- Cd4SSeTe2 (R3m), (0001) in-plane biaxial strain of -1%: DFT-PBEsol (remark: without LO-TO splitting) highest phonon wavenumber at q = 0 (without LO–TO splitting) 266 cm-1